r2SCAN+rVV10 shifted to the HSE06 gap run on monoclinic Cs5I3Br2 in C2/m finished: direct absorption onset at α = 1 μm⁻¹ = 5.02 eV, theoretical absorption edge offset above E_g = 0.06 eV, direct absorption onset at α = 10 μm⁻¹ = 5.53 eV, linear absorption coefficient (direct transitions, 589 nm) = 0.00 per μm, ideal solar cell efficiency for a 0.5 μm thick absorber with direct absorption only = 0.0 %
r2SCAN+rVV10 shifted to the HSE06 gap run on monoclinic C6H10CdN4O8S2 in P21/c finished: direct absorption onset at α = 1 μm⁻¹ = 6.22 eV, theoretical absorption edge offset above E_g = 0.25 eV, direct absorption onset at α = 10 μm⁻¹ = 6.37 eV, linear absorption coefficient (direct transitions, 589 nm) = 0.00 per μm, ideal solar cell efficiency for a 0.5 μm thick absorber with direct absorption only = 0.0 %
r2SCAN+rVV10 shifted to the HSE06 gap run on monoclinic C10H18CuN2O8 in P21/c finished: direct absorption onset at α = 1 μm⁻¹ = 3.49 eV, theoretical absorption edge offset above E_g = 0.00 eV, direct absorption onset at α = 10 μm⁻¹ = 3.50 eV, linear absorption coefficient (direct transitions, 589 nm) = 0.00 per μm, ideal solar cell efficiency for a 0.5 μm thick absorber with direct absorption only = 1.1 %
r2SCAN+rVV10 shifted to the HSE06 gap run on monoclinic BaAl4Se7 in Pc finished: direct absorption onset at α = 1 μm⁻¹ = 3.74 eV, theoretical absorption edge offset above E_g = 0.40 eV, direct absorption onset at α = 10 μm⁻¹ = 4.19 eV, linear absorption coefficient (direct transitions, 589 nm) = 0.00 per μm, ideal solar cell efficiency for a 0.5 μm thick absorber with direct absorption only = 0.6 %
r2SCAN+U+rVV10 shifted to the HSE06 gap run on BaV2Cl6 in P-31m finished: direct absorption onset at α = 1 μm⁻¹ = 4.24 eV, theoretical absorption edge offset above E_g = 0.11 eV, direct absorption onset at α = 10 μm⁻¹ = 6.93 eV, linear absorption coefficient (direct transitions, 589 nm) = 0.00 per μm, ideal solar cell efficiency for a 0.5 μm thick absorber with direct absorption only = 0.0 %
r2SCAN shifted to the HSE06 gap run on Sr12Al14O33 in I-4 finished: direct absorption onset at α = 1 μm⁻¹ = 5.22 eV, theoretical absorption edge offset above E_g = 2.39 eV, direct absorption onset at α = 10 μm⁻¹ = 5.97 eV, linear absorption coefficient (direct transitions, 589 nm) = 0.00 per μm, ideal solar cell efficiency for a 0.5 μm thick absorber with direct absorption only = 2.4 %
r2SCAN+rVV10 shifted to the HSE06 gap run on orthorhombic Sr3Se2S in Immm finished: direct absorption onset at α = 1 μm⁻¹ = 3.70 eV, theoretical absorption edge offset above E_g = 0.57 eV, direct absorption onset at α = 10 μm⁻¹ = 3.86 eV, linear absorption coefficient (direct transitions, 589 nm) = 0.00 per μm, ideal solar cell efficiency for a 0.5 μm thick absorber with direct absorption only = 0.5 %
r2SCAN+rVV10 shifted to the HSE06 gap run on monoclinic Sb2XeF12 in P21 finished: direct absorption onset at α = 1 μm⁻¹ = 4.75 eV, theoretical absorption edge offset above E_g = 0.08 eV, direct absorption onset at α = 10 μm⁻¹ = 6.06 eV, linear absorption coefficient (direct transitions, 589 nm) = 0.00 per μm, ideal solar cell efficiency for a 0.5 μm thick absorber with direct absorption only = 0.0 %
r2SCAN shifted to the HSE06 gap run on Cs2WO4 in Pnma finished: direct absorption onset at α = 1 μm⁻¹ = 6.66 eV, theoretical absorption edge offset above E_g = 0.26 eV, direct absorption onset at α = 10 μm⁻¹ = 6.73 eV, linear absorption coefficient (direct transitions, 589 nm) = 0.00 per μm, ideal solar cell efficiency for a 0.5 μm thick absorber with direct absorption only = 0.0 %
r2SCAN+rVV10 shifted to the HSE06 gap run on triclinic C7H8N2O3S in P-1 finished: direct absorption onset at α = 1 μm⁻¹ = 3.58 eV, theoretical absorption edge offset above E_g = 0.25 eV, direct absorption onset at α = 10 μm⁻¹ = 3.58 eV, linear absorption coefficient (direct transitions, 589 nm) = 0.00 per μm, ideal solar cell efficiency for a 0.5 μm thick absorber with direct absorption only = 0.9 %
r2SCAN shifted to the HSE06 gap run on orthorhombic Na2Zn2Si2O7 in Ama2 finished: direct absorption onset at α = 1 μm⁻¹ = 5.72 eV, theoretical absorption edge offset above E_g = 0.41 eV, direct absorption onset at α = 10 μm⁻¹ = 6.45 eV, linear absorption coefficient (direct transitions, 589 nm) = 0.00 per μm, ideal solar cell efficiency for a 0.5 μm thick absorber with direct absorption only = 0.0 %
r2SCAN+rVV10 shifted to the HSE06 gap run on LiTlY2Cl8 in P2/m finished: direct absorption onset at α = 1 μm⁻¹ = 4.38 eV, theoretical absorption edge offset above E_g = 0.38 eV, direct absorption onset at α = 10 μm⁻¹ = 5.16 eV, linear absorption coefficient (direct transitions, 589 nm) = 0.00 per μm, ideal solar cell efficiency for a 0.5 μm thick absorber with direct absorption only = 0.0 %
r2SCAN shifted to the HSE06 gap run on rhombohedral Cs2KAl3F12 in R-3m finished: direct absorption onset at α = 1 μm⁻¹ = 9.57 eV, theoretical absorption edge offset above E_g = 0.16 eV, direct absorption onset at α = 10 μm⁻¹ = 10.64 eV, linear absorption coefficient (direct transitions, 589 nm) = 0.00 per μm, ideal solar cell efficiency for a 0.5 μm thick absorber with direct absorption only = 0.0 %
r2SCAN shifted to the HSE06 gap run on CsRb2CaF5 in Immm finished: direct absorption onset at α = 1 μm⁻¹ = 7.89 eV, theoretical absorption edge offset above E_g = 0.14 eV, direct absorption onset at α = 10 μm⁻¹ = 9.18 eV, linear absorption coefficient (direct transitions, 589 nm) = 0.00 per μm, ideal solar cell efficiency for a 0.5 μm thick absorber with direct absorption only = 0.0 %
r2SCAN+rVV10 shifted to the HSE06 gap run on triclinic C14H32Gd2O28 in P-1 finished: direct absorption onset at α = 1 μm⁻¹ = 6.14 eV, theoretical absorption edge offset above E_g = 0.44 eV, direct absorption onset at α = 10 μm⁻¹ = 6.72 eV, linear absorption coefficient (direct transitions, 589 nm) = 0.00 per μm, ideal solar cell efficiency for a 0.5 μm thick absorber with direct absorption only = 0.0 %
r2SCAN+rVV10 shifted to the HSE06 gap run on monoclinic (NH4)2ZnF4 in P21/c finished: direct absorption onset at α = 1 μm⁻¹ = 8.29 eV, theoretical absorption edge offset above E_g = 1.56 eV, direct absorption onset at α = 10 μm⁻¹ = 8.66 eV, linear absorption coefficient (direct transitions, 589 nm) = 0.00 per μm, ideal solar cell efficiency for a 0.5 μm thick absorber with direct absorption only = 0.0 %
r2SCAN+U shifted to the HSE06 gap run on triclinic NiP2TeO8 in P-1 finished: direct absorption onset at α = 1 μm⁻¹ = 5.01 eV, theoretical absorption edge offset above E_g = 0.19 eV, direct absorption onset at α = 10 μm⁻¹ = 5.66 eV, linear absorption coefficient (direct transitions, 589 nm) = 0.00 per μm, ideal solar cell efficiency for a 0.5 μm thick absorber with direct absorption only = 0.0 %
r2SCAN+rVV10 shifted to the HSE06 gap run on monoclinic C10H13ClN2O4 in P21 finished: direct absorption onset at α = 1 μm⁻¹ = 3.74 eV, theoretical absorption edge offset above E_g = 0.14 eV, direct absorption onset at α = 10 μm⁻¹ = 3.84 eV, linear absorption coefficient (direct transitions, 589 nm) = 0.00 per μm, ideal solar cell efficiency for a 0.5 μm thick absorber with direct absorption only = 0.4 %
r2SCAN shifted to the HSE06 gap run on 36H-carborundum finished: direct absorption onset at α = 1 μm⁻¹ = 4.57 eV, theoretical absorption edge offset above E_g = 1.85 eV, direct absorption onset at α = 10 μm⁻¹ = 5.51 eV, linear absorption coefficient (direct transitions, 589 nm) = 0.00 per μm, ideal solar cell efficiency for a 0.5 μm thick absorber with direct absorption only = 0.0 %
r2SCAN+U shifted to the HSE06 gap run on monoclinic NiZr4(PO4)6 in Pc finished: direct absorption onset at α = 1 μm⁻¹ = 5.18 eV, theoretical absorption edge offset above E_g = 0.48 eV, direct absorption onset at α = 10 μm⁻¹ = 6.69 eV, linear absorption coefficient (direct transitions, 589 nm) = 0.00 per μm, ideal solar cell efficiency for a 0.5 μm thick absorber with direct absorption only = 0.0 %
r2SCAN+rVV10 shifted to the HSE06 gap run on monoclinic C10H20CuN2O6 in P21/c finished: direct absorption onset at α = 1 μm⁻¹ = 5.74 eV, theoretical absorption edge offset above E_g = 1.46 eV, direct absorption onset at α = 10 μm⁻¹ = 6.48 eV, linear absorption coefficient (direct transitions, 589 nm) = 0.00 per μm, ideal solar cell efficiency for a 0.5 μm thick absorber with direct absorption only = 0.0 %
r2SCAN+U shifted to the HSE06 gap run on Ruddlesden–Popper SrTb2Fe2O7 (remark: 4f levels left out) finished: direct absorption onset at α = 1 μm⁻¹ = 3.98 eV, theoretical absorption edge offset above E_g = 0.16 eV, direct absorption onset at α = 10 μm⁻¹ = 4.18 eV, linear absorption coefficient (direct transitions, 589 nm) = 0.00 per μm, ideal solar cell efficiency for a 0.5 μm thick absorber with direct absorption only = 0.0 %
r2SCAN+rVV10 shifted to the HSE06 gap run on KNaThBr6 in P-31c finished: direct absorption onset at α = 1 μm⁻¹ = 5.77 eV, theoretical absorption edge offset above E_g = 0.09 eV, direct absorption onset at α = 10 μm⁻¹ = 5.82 eV, linear absorption coefficient (direct transitions, 589 nm) = 0.00 per μm, ideal solar cell efficiency for a 0.5 μm thick absorber with direct absorption only = 0.0 %
r2SCAN shifted to the HSE06 gap run on orthorhombic MgTaNbO6 in P21212 finished: direct absorption onset at α = 1 μm⁻¹ = 5.39 eV, theoretical absorption edge offset above E_g = 0.05 eV, direct absorption onset at α = 10 μm⁻¹ = 5.46 eV, linear absorption coefficient (direct transitions, 589 nm) = 0.00 per μm, ideal solar cell efficiency for a 0.5 μm thick absorber with direct absorption only = 0.0 %
r2SCAN shifted to the HSE06 gap run on monoclinic RbBiGeO4 in P21/m finished: direct absorption onset at α = 1 μm⁻¹ = 4.57 eV, theoretical absorption edge offset above E_g = 0.03 eV, direct absorption onset at α = 10 μm⁻¹ = 5.03 eV, linear absorption coefficient (direct transitions, 589 nm) = 0.00 per μm, ideal solar cell efficiency for a 0.5 μm thick absorber with direct absorption only = 0.0 %
r2SCAN shifted to the HSE06 gap run on Fr2GaF5 in P4/mmm finished: direct absorption onset at α = 1 μm⁻¹ = 7.42 eV, theoretical absorption edge offset above E_g = 0.20 eV, direct absorption onset at α = 10 μm⁻¹ = 9.26 eV, linear absorption coefficient (direct transitions, 589 nm) = 0.00 per μm, ideal solar cell efficiency for a 0.5 μm thick absorber with direct absorption only = 0.0 %
r2SCAN shifted to the HSE06 gap run on orthorhombic sodium metaniobate in Pnma finished: direct absorption onset at α = 1 μm⁻¹ = 3.75 eV, theoretical absorption edge offset above E_g = 0.32 eV, direct absorption onset at α = 10 μm⁻¹ = 4.00 eV, linear absorption coefficient (direct transitions, 589 nm) = 0.00 per μm, ideal solar cell efficiency for a 0.5 μm thick absorber with direct absorption only = 0.5 %
r2SCAN+rVV10 shifted to the HSE06 gap run on rhombohedral Cs2KNpCl6 in R-3m finished: direct absorption onset at α = 1 μm⁻¹ = 4.63 eV, theoretical absorption edge offset above E_g = 0.96 eV, direct absorption onset at α = 10 μm⁻¹ = 4.88 eV, linear absorption coefficient (direct transitions, 589 nm) = 0.00 per μm, ideal solar cell efficiency for a 0.5 μm thick absorber with direct absorption only = 0.0 %
r2SCAN+rVV10 shifted to the HSE06 gap run on orthorhombic AgHBr in Fmmm finished: direct absorption onset at α = 1 μm⁻¹ = 3.33 eV, theoretical absorption edge offset above E_g = 0.14 eV, direct absorption onset at α = 10 μm⁻¹ = 3.65 eV, linear absorption coefficient (direct transitions, 589 nm) = 0.00 per μm, ideal solar cell efficiency for a 0.5 μm thick absorber with direct absorption only = 2.0 %
r2SCAN shifted to the HSE06 gap run on Li5AlSi2O8 in C2 finished: direct absorption onset at α = 1 μm⁻¹ = 7.08 eV, theoretical absorption edge offset above E_g = 0.49 eV, direct absorption onset at α = 10 μm⁻¹ = 8.20 eV, linear absorption coefficient (direct transitions, 589 nm) = 0.00 per μm, ideal solar cell efficiency for a 0.5 μm thick absorber with direct absorption only = 0.0 %
r2SCAN+rVV10 shifted to the HSE06 gap run on triclinic C16H28N2O5S in P1 finished: direct absorption onset at α = 1 μm⁻¹ = 6.24 eV, theoretical absorption edge offset above E_g = 0.03 eV, direct absorption onset at α = 10 μm⁻¹ = 6.59 eV, linear absorption coefficient (direct transitions, 589 nm) = 0.00 per μm, ideal solar cell efficiency for a 0.5 μm thick absorber with direct absorption only = 0.0 %
r2SCAN shifted to the HSE06 gap run on monoclinic LiLa2SbO6 in P21/c finished: direct absorption onset at α = 1 μm⁻¹ = 6.30 eV, theoretical absorption edge offset above E_g = 0.29 eV, direct absorption onset at α = 10 μm⁻¹ = 6.42 eV, linear absorption coefficient (direct transitions, 589 nm) = 0.00 per μm, ideal solar cell efficiency for a 0.5 μm thick absorber with direct absorption only = 0.0 %